Computed values

When Co substituting for Mn in Hf3Mn2Ir in P4/mmm (1 in 8) is calculated with PET-OMat-S (machine-learned potential), the substitution energy E_sub is -0.52 eV. When Te-site Br (site 1 of 7) in TiMo₃STe₇ in Pm, no. 6 (1 out of 14) is calculated with r2SCAN+rVV10, the substitution energy E_sub is -0.09 eV. We ran r²SCAN on Te-site S in CuInSiTe₄ in I-4, no. 82 (1 out of 20) and found that its substitution energy E_sub is -0.60 eV. We ran PET-OMat-S (machine-learned potential) on Pb substituting for Sc in ScInGaN3 in P-3m1 (1 in 8) and found that its substitution energy E_sub is 6.82 eV.